DFT results

Al2In2N3P (P3m1) was studied in DFT (PBEsol), where its lowest ω_opt(Γ) (< 0 if imaginary) equals 34.00 cm⁻¹.